compound, space group, method, result
triclinic C19H18OS, P-1, r2SCAN+rVV10, calculated E_g (direct) 2.52 eV
triclinic NiCr2V3P6O24, P1, HSE06, calculated E_g (direct) 1.79 eV
monoclinic Np2Rb3CsS6, C2/m, HSE06, calculated E_g (direct) 2.22 eV
monoclinic GaSr2SiP, P21/m, HSE06, calculated E_g (direct) 0.96 eV; bandgap calculated with spin–orbit coupling (SOC) 0.44 eV